Computed values

At the dielectric-dependent range-separated hybrid r²SCAN level, Au substitutional at the Se site of freestanding single-layer InSe shows a q at EF = E_VBM + Eg/2 of 1 e, a most positive stable charge state of 1 e and a q_min (stable charge states) of -1 e. At the ωB97M-V//ωB97X-D3(BJ) level, gaseous GeCl2(OiPr) (name: dichloro(isopropoxo)germanium) shows a Cl 3p character of the orbital vacated on vertical ionization of 29 %, a Ge 4s character of the orbital vacated on vertical ionization of 24 %, a Ge 4p character of the orbital vacated on vertical ionization of 24 %, an O 2p character of the orbital vacated on vertical ionization of 15 %, a portion of the vertically ionised orbital falling outside the shells occupied in the free atoms of 5 % and a root-mean-square orbital radius r_rms of the electron removed by vertical ionization of 2.0 Å. According to scalar-relativistic Hartree-Fock, an isolated Cd⁰–I⁰ atom pair (lowest electronic state found, relative to the separate atoms) (remark: not checked against measurements) has a two-body interaction energy at 1.4 Å separation of 53.72 eV, a two-body interaction energy at 1.5 Å separation of 35.95 eV, a two-body interaction energy at 1.6 Å separation of 24.09 eV, a two-body interaction energy at 1.8 Å separation of 10.46 eV, a two-body interaction energy at 2 Å separation of 3.914 eV and a two-body interaction energy at 2.2 Å separation of 0.802 eV. According to harmonic transition-state theory on r²SCAN+rVV10//rev-vdW-DF2, the SiBr_ads → Br_ads + Si_ads step on the Si-terminated NbSi2(10-12) surface (remark: the same calculation in rev-vdW-DF2 missed its lab check on barriers; no saddle, as the path falls straight to the products) has a log10(k1/s⁻¹), forward step, T = 200 °C of 4.9, a log10(k1/s⁻¹), forward step, T = 300 °C of 6.3, a log10(k1/s⁻¹), forward step, T = 400 °C of 7.2 and a lg(k_rev/s⁻¹) at 300 °C, site-normalised, unit coverages of 5.0. At the r²SCAN-D4//ωB97X-D3(BJ) level, the gas-phase dissociation NbO(OMe)2 → Nb(OMe)2 + O (remark: not checked against measurements) shows a BDE at 0 K of 7.30 eV. According to ωB97X-D3(BJ), gaseous NiBr2⁻ (doublet, anion of: nickel dibromide) has a Hirshfeld partial charge on nickel of -0.09 e, a q_Hirshfeld per Br atom of -0.46 e, a Hirshfeld atomic spin population of nickel of 0.96 and a Hirshfeld atomic spin population of each Br of 0.02. According to harmonic transition-state theory on rev-vdW-DF2, splitting of chemisorbed SiBrCl2 into adsorbed SiBrCl and a chlorine adatom on Si-terminated MoSi2(112) with the tetragonal structure (remark: this method missed its lab check on barriers; the saddle is mainly another motion than the bond's breaking) has a log10(k1/s⁻¹), forward step, T = 200 °C of 10.4, a log10(k1/s⁻¹), forward step, T = 300 °C of 10.7, a log10(k1/s⁻¹), forward step, T = 400 °C of 10.9 and a lg(k_rev/s⁻¹) at 300 °C, site-normalised, unit coverages of 7.5. At the transition-state theory on HSE06-D3(BJ)//r²SCAN+rVV10 level, the reaction PH2(tBu) → PH(tBu)* + H* (PH2(tBu) = (tert-butyl)phosphine) on bare Si(100) in the p(2×2) buckled-dimer reconstruction (1.18 nm² cell, gas at 10 Pa) (remark: r2SCAN+rVV10 missed its lab check on sticking probabilities; a lower path may exist) shows an Arrhenius parameter Ea for the rate constant from the adsorbed state at 250 °C of 0.56 eV, a log10(k/s⁻¹) from the adsorbed state at 250 °C of 7.4, a log10(k_−1/s⁻¹) for the reverse step at 250 °C of 3.3 and a log10 of the forward rate per site in s⁻¹ at 250 °C, ignoring the reverse reaction of 4.4.